Computed values

Task: estimate the r²SCAN result for Sn6Fe4Ca (No. 121).
Answer: DOS(E_F) 0.51 per eV per atom